{"compound": "ThSi2-type YSi₂", "space_group": "I4₁/amd", "system": "-3% uniaxial strain along [100]", "method": "PBEsol", "remark": "without LO-TO splitting", "highest phonon wavenumber at q = 0 (without LO–TO splitting) [cm⁻¹]": 451}